Calculated properties

- H in an interstitial site at the commensurate CoAl(110)/3C-SiC(111) interface with Si termination on the SiC side, area per solute 0.90 nm², supercell with 8:11 surface cells, rotation angle 12.4°, in-plane strains in SiC of 3.1% and -3.3%: r2SCAN meta-GGA (remark: not checked against measurements; an idealized interface, with no sites tried inside the SiC; the host has moments that may be an artifact; may not be fully relaxed; the interface was relaxed in a higher electronic state) interstitial-solute segregation energy to the CoAl fracture surface from bulk CoAl (negative for favorable segregation) -1.58 eV